First-principles data

amorphous Ga2O3, O atom (bonded to 3 Ga; 2.63 Å from the defect) at an O vacancy (charge +2; the missing O was bonded to 3 Ga; nearest metals Ga at 2.3 Å, Ga at 2.3 Å, Ga at 2.5 Å, Ga at 3.1 Å and Ga at 3.1 Å) by HSE06 on r²SCAN geometries (remark: such values missed their lab check; a learned potential made the glass) => quadrupole coupling C_Q of ¹⁷O 5.85 MHz
amorphous Ga-Zn oxide (Ga:Zn = 2:1), O atom (bonded to 2 Ga and 1 Zn; 3.97 Å from the defect) at interstitial H (charge +1; as a hydroxyl; nearest metals Zn at 2.3 Å, Ga at 2.4 Å, Ga at 2.9 Å, Zn at 3.0 Å and Ga at 3.1 Å) by LAK on r²SCAN geometries (remark: such values missed their lab check; a learned potential made the glass; includes a lasting rearrangement of the glass) => quadrupole coupling C_Q of ¹⁷O 5.24 MHz
amorphous 1:3:6 indium-gallium-zinc oxide, O atom (bonded to 1 In, 1 Ga and 2 Zn; 3.85 Å from the defect) at interstitial H (charge -1; as a hydroxyl; nearest metals Zn at 2.3 Å, Zn at 2.5 Å, Ga at 2.6 Å, Ga at 2.6 Å and Zn at 2.7 Å) by HSE06 on r²SCAN geometries (remark: such values missed their lab check; a learned potential made the glass; it may ionize in a larger cell; metals trap two of the electrons, and in HSE06 such forms are almost never as stable as charge +1) => quadrupole coupling C_Q of ¹⁷O 2.74 MHz
amorphous indium zinc oxide with an atomic In:Zn ratio of 1:3, O atom (bonded to 1 In and 3 Zn; 2.97 Å from the defect) at an O vacancy (charge 0; the missing O was bonded to 1 In and 3 Zn; nearest metals In at 1.7 Å, Zn at 1.8 Å, Zn at 2.1 Å, Zn at 2.5 Å and In at 3.3 Å) by DFT-r2SCAN (remark: such values missed their lab check; a learned potential made the glass; it may ionize in a larger cell) => quadrupole coupling C_Q of ¹⁷O 4.45 MHz, field-gradient asymmetry η 0.45